NiSi2 (space group Fm-3m), +0.75% biaxial strain in the (001) plane
functional: DFT (r2SCAN)
density of states within about 0.2 eV of the Fermi level: 0.272 states/eV per atom
mean Fermi velocity: 6.741 10⁵ m/s
energy relative to the unstrained cell: 0.727 meV/atom
mean in-plane stress, positive in tension: 1.052 GPa